BEEF-vdW run on In₆Ag₃Ba₂ [P31m] finished: average DOS within approximately ±0.4 eV of the Fermi level = 0.521 states/eV per atom
DFT-PBEsol run on L12 GaFe₃, W atom occupying a Fe lattice site, 1 in 24 finished: average DOS within approximately ±0.4 eV of the Fermi level = 0.712 states/eV per atom, spin polarization ratio near the Fermi energy = -22.35 %, net spin magnetization integrated over the cell = 49.66 Bohr magnetons, maximum local spin moment = 2.417 Bohr magnetons
r2SCAN+SOC run on In₂La₅As [I4/mcm], Sb atom occupying an As lattice site, 1 in 4 finished: average DOS within approximately ±0.4 eV of the Fermi level = 0.915 states/eV per atom
DFT-HSE06 run on Al₂InN₂As [Cm] finished: average DOS within approximately ±0.4 eV of the Fermi level = 0.034 states/eV per atom